Simulation summary

[DFT (r2SCAN)] Gd2Mo3O12 (space group P-421m): per cent change in a-axis length for a unit-cell volume change of 1 per cent = 0.32, percentage lattice strain Δc/c at 1% volume dilatation = 0.36
[DFT (r2SCAN)] InFeLa3S7 (space group P6_3): per cent change in a-axis length for a unit-cell volume change of 1 per cent = 0.27, percentage lattice strain Δc/c at 1% volume dilatation = 0.45
[DFT (r2SCAN)] Cu2ZrP2 (space group P-3m1): per cent change in a-axis length for a unit-cell volume change of 1 per cent = 0.32, percentage lattice strain Δc/c at 1% volume dilatation = 0.35
[r2SCAN+rVV10] anti-K2NiF4-type K4OBr2: per cent change in a-axis length for a unit-cell volume change of 1 per cent = 0.34, percentage lattice strain Δc/c at 1% volume dilatation = 0.31